Computed values

compound  system  theory  remark  adsorption energy for molecular (undissociated) adsorption, negative if favorable [eV]
bare W(110)  MoO2Br2 adsorbed on a full inhibitor layer of butanethiol (bound by BuSH → C4H9S* + ½ H2; 6.1 per nm²), 1.48 nm² cell  optB88-vdW//r2SCAN+rVV10  not checked against measurements; the adsorbed precursor is ionized, so this holds only at about one per cell  -0.83
amorphous WO3 with 4.1 OH per nm² (a model of tungsten's native oxide)  tricarbonyl(1,3-cyclohexadiene)ruthenium adsorbed, 1.46 nm² cell  rev-vdW-DF2//r2SCAN+rVV10  not checked against measurements; one patch of a glass that a learned potential made  -0.64
(111) face of TiN with a complete NH adlayer in the bulk-continuation nitrogen sites  tricarbonyl(2,3-dimethylbutadiene)ruthenium adsorbed, 0.93 nm² cell  optB88-vdW//r2SCAN+rVV10  not checked against measurements  -0.77
pristine W-terminated WC(0001) surface  tetrakis(dimethylamido)hafnium adsorbed on a full inhibitor layer of aniline (bound by aniline → C6H6N* + ½ H2; 3.4 per nm²), less one molecule per cell,, 0.88 nm² cell  optB88-vdW//r2SCAN+rVV10  not checked against measurements; crowded by its periodic images; the layer has a lower form  -1.37
a-SiO2 slab with 4.1 surface OH per nm²  bis(ethylcyclopentadienyl)ruthenium adsorbed on a full inhibitor layer of (dimethylamino)dimethyl(octyl)silane (bound by SiMe2(nOct)(NMe2) + H* → SiC10H23* + C2H7N; 2.8 per nm²), less one molecule per cell,, 1.45 nm² cell  rev-vdW-DF2//r2SCAN+rVV10  not checked against measurements; a better pose may have been missed; one patch of a glass that a learned potential made; the reference layer relaxed to a lower form; the slab has a lower form  -0.82
Ru (0001), bare  H2 adsorbed on a full inhibitor layer of butyltrihydroxysilane (bound by Si(nBu)(OH)3 → SiC4H11O3* + ½ H2; 5.1 per nm²), 1.57 nm² cell  r2SCAN+rVV10  this method missed its lab check on layers' densities and losses  -0.30
non-crystalline Si3N4 with 4.3 surface NH2 and 4.3 surface NH per square nanometer  tetrakis(dimethylamido)hafnium adsorbed on a full inhibitor layer of benzoic acid (bound by PhCOOH + NH2* → C7H5O2* + NH3; 4.3 per nm²), less one molecule per cell,, 1.16 nm² cell  r2SCAN+rVV10  not checked against measurements; one patch of a glass that a learned potential made; the slab has a lower form  -0.72
Mo(110)-(2×1)-O (0.5 ML, threefold hollow sites)  bis(ethylcyclopentadienyl)ruthenium adsorbed, 1.12 nm² cell  optB88-vdW//r2SCAN+rVV10  not checked against measurements  -1.17
amorphous MoO3 with 4.1 OH per nm² (a model of molybdenum's native oxide)  tetrakis(dimethylamido)hafnium adsorbed on a full inhibitor layer of 3-hexyne (bound by hexyne + H* → C6H11*; 2.7 per nm²), 1.46 nm² cell  optB88-vdW//r2SCAN+rVV10  not checked against measurements; one patch of a glass that a learned potential made  -0.89
a-Al2O3 slab with 7.2 surface OH per nm²  bis(2,4-dimethylpentadienyl)ruthenium adsorbed, 2.22 nm² cell  ωB97M-V//r2SCAN+rVV10  not checked against measurements; one patch of a glass that a learned potential made; the slab has a lower form  -1.24
hydroxylated monoclinic HfO2(-111) surface with 2.3 terminal and 2.3 bridging OH groups per nm²  tetrakis(ethylmethylamido)hafnium adsorbed, 1.31 nm² cell  rev-vdW-DF2//r2SCAN+rVV10  not checked against measurements  -1.77
bare Cu(111)  trihydrido(trimethylamine)aluminium adsorbed on a full inhibitor layer of butanethiol (bound by BuSH → C4H9S* + ½ H2; 6.1 per nm²), less one molecule per cell,, 1.48 nm² cell  rev-vdW-DF2//r2SCAN+rVV10  not checked against measurements; it binds more strongly between the inhibitors  -0.35
a-InGaZnO4 slab with 6.9 surface OH per nm²  MoF6 adsorbed, 1.16 nm² cell  rev-vdW-DF2//r2SCAN+rVV10  not checked against measurements; a lower, reacted state exists; includes a rearrangement of the surface; one patch of a glass that a learned potential made; the slab has a lower form  -1.79
Si(100)-(2×1), with one OH and one H on each dimer, and every OH on the same side of the row  MoOCl4 adsorbed, 1.18 nm² cell  optB88-vdW//r2SCAN+rVV10  not checked against measurements; an electron probably moves on adsorption  -1.32
hydroxylated monoclinic ZrO2 (-111) surface with a bridging OH density of 4.5 nm⁻²  HfCl4 adsorbed on a full inhibitor layer of acetic acid (bound by AcOH + OH* → C2H3O2* + H2O; 4.5 per nm²), less one molecule per cell,, 1.33 nm² cell  optB88-vdW//r2SCAN+rVV10  not checked against measurements  -2.16
Si0.5Ge0.5(100) surface in which each Si–Ge dimer has OH on Si and H on Ge, with the OH alternating between the two sides of the row  tetrakis(dimethylamido)hafnium adsorbed on a full inhibitor layer of (dimethylamino)trimethylsilane (bound by SiMe3(NMe2) + H* → SiC3H9* + C2H7N; 3.3 per nm²), less one molecule per cell,, 1.22 nm² cell  optB88-vdW//r2SCAN+rVV10  not checked against measurements; one random arrangement of the alloy  -1.06
wurtzite CoO(0001) with 5.7 bridging OH per nm² (a model of native cobalt oxide)  H2O adsorbed on a full inhibitor layer of 3-hexyne (bound by hexyne + H* → C6H11*; 2.8 per nm²), 1.40 nm² cell  rev-vdW-DF2//r2SCAN+rVV10  r2SCAN+rVV10 missed its lab check on layers' densities and losses; includes a rearrangement of the surface; this method nearly closes the oxide's gap  -0.72
disordered RuO2 layer on Ru(0001), with 3.8 OH per nm² (a model of ruthenium's native oxide)  tetrakis(dimethylamido)hafnium adsorbed on a full inhibitor layer of 3-hexyne (bound by hexyne → C6H10*; 0.6 per nm²), 1.57 nm² cell  r2SCAN+rVV10  not checked against measurements; one patch of a glass that a learned potential made  -3.25